crystal  symmetry  system  theory  remark  result
Al3 As3 In1 Sb1  Pmm2  -  r2SCAN  -  m$_h$* (harmonic average over directions) 0.213 m₀; G$_H$ 36.92 GPa; E$_{VRH}$ 93.31 GPa; ν (Hill average) 0.264; H$_V$ (empirical estimate) 5.575 GPa
Pt3 Sn1 Te8  P$\bar{3}$m1  -  r2SCAN+D3(BJ)  -  DOS near E$_F$ (about ±0.4 eV) 0.358 states/eV per atom
Zr3Cu4SiGe  P-6  -  vdW-DF-C09  -  DOS near E$_F$ (about ±0.2 eV) 0.371 states/eV per atom
AuAg2S2  I4/mmm  -  vdW-DF  -  DOS near E$_F$ (about ±0.2 eV) 0.252 states/eV per atom
Mn3 Pt5  P2/m  +1% (001) biaxial strain, out-of-plane dimension fixed  PBEsol  -  nearest-neighbor distance averaged over all atoms 2.687 angstrom; shortest Mn–neighbor distance in the first coordination shell 2.661 angstrom; maximum first-shell Mn–neighbour separation r$_{max}$ 2.784 angstrom
Cr1 Fe1 V2  Fm$\bar{3}$m  in the V$_2$MoFe lattice  r2SCAN  doubtful  nearest-neighbor distance averaged over all atoms 2.556 angstrom; Cr-site bond length averaged over the 8 nearest neighbours 2.556 angstrom
Ru3Pt  Imm2  -  PBEsol  -  calculated electronic band gap 0.00 eV
Al2 Fe9 In1  P$\bar{3}$m1  -  HSE06  -  DOS near E$_F$ (about ±0.4 eV) 0.435 states/eV per atom; spin polarisation of the electronic states near the Fermi level -47.28 %; maximum site-projected spin moment 3.105 Bohr magnetons
NpCuS2  P21/c  -  PBEsol  -  E$_f$ -0.91 eV/atom
Ba1 Mo1 Se3  Pm$\bar{3}$m  -  PET-MAD-S 1.6 (machine-learned potential)  without LO-TO splitting  top zone-centre optical mode 226 cm^-1
Ba6 Ca1 Mg4 Sr5  C2/m  +2% isotropic strain within the (010) plane  r2SCAN  -  cell parameter a 8.666 angstrom; b lattice parameter 21.48 angstrom; unit-cell edge length c 8.666 angstrom; calculated density 2.881 g/cm^3; nearest-neighbor distance averaged over all atoms 3.838 angstrom; shortest Mg–neighbor distance in the first coordination shell 3.653 angstrom
Fe1 Ga2 Mn1 Ni4  P4/mmm  -  PBEsol  -  single-crystal elastic constant C44 112.7 GPa; ν (Hill average) 0.336; longitudinal sound velocity v$_l$ (polycrystalline) 5.655 km/s; isotropic aggregate V$_S$ 2.812 km/s; elastic Debye temperature θ$_D$ 416.8 K
Mg3HgZnSe5  R3m  -  TASK  -  calculated electronic band gap 1.80 eV
Mo1 Se2  P4$_2$/mnm  -  HSE06  -  DOS near E$_F$ (about ±0.2 eV) 0.475 states/eV per atom
Li5CuO2Te  P4/mmm  -  MACE-MPA-0 (machine-learned potential)  without LO-TO splitting  top zone-centre optical mode 622 cm^-1
Mn1 S1 Te1  P$\bar{6}$m2  -  rev-vdW-DF2  not the ground state; doubtful: it relaxed to a cell whose proportions differ from the given one's by over 8%  total magnetic moment per atom 0.40 μ_B/atom
Ca1 Li1  Pm$\bar{3}$m  -  LAK  -  DOS near E$_F$ (about ±0.2 eV) 0.821 states/eV per atom; Fermi velocity averaged over the Fermi surface 6.285 10⁵ m/s
ordered NbW$_{0.8}$Mo$_{0.2}$  P4/mmm  -  PBEsol  without LO-TO splitting  top zone-centre optical mode 262 cm^-1
Al1 Bi1 Mg2 O6  R3  -  HSE06  -  calculated minimum direct band gap 3.014 eV; median optical transition energy 8.877 eV
Zr2Sn3Se10  C2/m  +1.6% uniaxial strain along [010], other dimensions held  r2SCAN+D3(BJ)  -  E(ε) − E(0) 2.275 meV atom⁻¹; stress along the uniaxial loading direction (positive for tension) 1.767 GPa
O3 Pb1 Sr1  Imma  -  PBEsol  -  m$_e$* 0.42 m₀
Rb4Te3Se  Pm  +3% biaxial strain in the (001) plane, other dimensions held  GLLB-SC  -  m$_h$* (harmonic average over directions) 0.922 m₀
F6 Ga2 Mo1 Na1  Fm$\bar{3}$m  -  PBEsol+DMFT  -  largest screened d-shell local moment in the paramagnetic phase 2.850 Bohr magnetons; highest instantaneous on-site magnetic moment of the d electrons 2.950 Bohr magnetons
beta-O  R$\bar{3}$m  -  r2SCAN+D3(BJ)  -  mean atomic volume 17.4 Å³ per atom